DFT results

Calculations on N on O's site next to interstitial Li in monoclinic HfO2 in P21/c (charge +1, spin 1/2, on the O site with 3 Hf at a mean 2.08 Å, about C1 symmetry, nucleus: O with 3 Hf at 2.07 to 2.15 Å and 1 Li at 2.27 Å, 2.67 Å from the atom with the most spin) with PBEsol on HSE06 geometries (remark: this charge is never the stable one) yield a ¹⁷O hyperfine coupling (A<sub>xx</sub> + A<sub>yy</sub> + A<sub>zz</sub>)/3 of -12.1 MHz, a ¹⁷O anisotropic hfi parameter (A∥ − a)/2 of -8.41 MHz, a quadrupolar coupling constant χ of oxygen-17 of -1.32 MHz and a Voronoi spin population of the atom of 0.053 electrons. With DD-PBE0 on HSE06 geometries, we obtain for the (N<sub>O</sub>–F<sub>O</sub>) defect complex in α-aluminum oxide in R-3c, #167 (charge -1, spin 1/2, about C1 symmetry, nucleus: O with 4 Al at 1.82 to 2.11 Å, 2.11 Å from the atom with the most spin) (remark: this charge is never the stable one) a ¹⁷O hyperfine coupling (A<sub>xx</sub> + A<sub>yy</sub> + A<sub>zz</sub>)/3 of -88.8 MHz, a ¹⁷O anisotropic hfi parameter (A∥ − a)/2 of -5.63 MHz, a quadrupolar coupling constant χ of oxygen-17 of 2.26 MHz and a Voronoi spin population of the atom of 0.050 electrons.